HSE06 hybrid DFT gives the vacancy–Y complex (V$_{N}$–Y$_{Al}$) in aluminum nitride (charge -2, spin 1/2, about Cs symmetry, nucleus: N with 4 Al at 1.84 to 1.97 Å, 3.73 Å from the atom with the most spin, mean of 2 alike) a ¹⁴N isotropic hyperfine coupling constant of 2.92 MHz, a dipolar hyperfine coupling T of ¹⁴N (A∥ = A$_{iso}$ + 2T) of 0.58 MHz, a ¹⁴N nuclear quadrupole coupling constant of -0.28 MHz, an EFG asymmetry parameter η of 0.40, a site spin magnetisation (Voronoi-cell integration) of 0.008 electrons and a net s-electron spin within the atom's projector augmented-wave sphere of 0.001 electrons.
r²SCAN on HSE06 geometries gives the Mn–F complex (Mn$_{Ga}$–F$_{N}$) in gallium nitride (charge +2, spin 2, about Cs symmetry, nucleus: N with 1 Mn at 1.92 Å and 3 Ga at 1.97 to 1.98 Å, 1.92 Å from the atom with the most spin) (remark: in a test radical the isotropic part was over 25% off the all-electron value) a ¹⁴N isotropic hyperfine coupling constant of -1.82 MHz and a dipolar hyperfine coupling T of ¹⁴N (A∥ = A$_{iso}$ + 2T) of -1.39 MHz.